Calculated properties

When KPdCrF6 (R3) is calculated with r²SCAN+U fit to orders, the spin-wave bandwidth (total-energy mapping method) is 106 meV, the Weiss temperature θ from a fit to spin-configuration energies is 213 K and the spin-wave stiffness D from energy mapping is 86 meV Å².

When Rb2NiF4 (No. 139) is calculated with r²SCAN+U fit to orders, the spin-wave bandwidth (total-energy mapping method) is 43 meV, the Weiss temperature θ from a fit to spin-configuration energies is -174 K, the magnon speed from a fit to the energies of magnetic configurations is 19.1 km s⁻¹ and the mean-field Néel temperature T_N from energy mapping is 169 K.